DFT results

crystal  space group  case  method  γ_surf [J m-2]
zinc-blende CdS  F-43m  (110) surface, 18.7 Å film  Stillinger-Weber (force field)  0.92